Compound  Space group  Case  Theory  Remark  Result
CuGaBr4  C2/m  +0.5% strain applied along the [010] axis  SevenNet-l3i5+D3(BJ) (machine-learned potential)  -  atomic volume 25.0 Å³ per atom
CaPbHf2O6  P4/mmm  -  DFT (r2SCAN)  -  calculated Eg 3.49 eV
MgZnSeTe  Pmm2  ε_biax = +1.5% in the (001) plane, all other strains zero  PET-OMat-S (machine-learned potential)  -  strain energy Es 3.642 meV per atom; average of the two in-plane principal stresses (tension taken as positive) 1.323 GPa
CuCrO2  C2/m  +1% (001) biaxial strain  PET-OMat-S (machine-learned potential)  doubtful  strain energy Es 1.564 meV per atom; average of the two in-plane principal stresses (tension taken as positive) 2.187 GPa
Eu3O2S  P-3m1  -  MACE-MPA-0 (machine-learned potential)  without LO-TO splitting  top zone-centre optical mode 283 cm^-1
Sb2SSeI2  Pmn21  -3% biaxial strain in the (001) plane, other dimensions held  PBE+D3(BJ)  -  harmonic mean of the directional hole effective masses 0.884 m_0; strain energy Es 11.42 meV per atom; average of the two in-plane principal stresses (tension taken as positive) -2.207 GPa
ZrSe2  Fm-3m  -  PW91  doubtful: it includes the strain energy of another functional's geometry  structural energy difference relative to the P42/nmc form 60.01 meV per atom
YNbO4  P2_1/c  -  DFT-PBE  doubtful: the differences between the cells may be largely numerical noise or rounding  me* 0.70 m_0